With r2SCAN meta-GGA, we obtain for CdZrPbO5 [P-1] a static dielectric constant of 32.0. Calculations on tetragonal LiCd<sub>2</sub>GaO<sub>4</sub> [I-42m, #121] (using the LiZn<sub>2</sub>GaO<sub>4</sub> cell parameters) with GGA-PBEsol yield a lowest optical phonon at the zone centre (negative if imaginary) of 92.44 cm⁻¹. Calculations on Cd3HgO4 [Pm-3m] with r2SCAN+SOC yield a density of states within about 0.4 eV of the Fermi level of 0.099 states/eV per atom. Calculations on rhombohedral Zr<sub>2</sub>VCr [R-3m, #166] with HSE06 hybrid DFT (remark: doubtful) yield a highest zone-centre vibration of the computed cell of 211.4 cm⁻¹.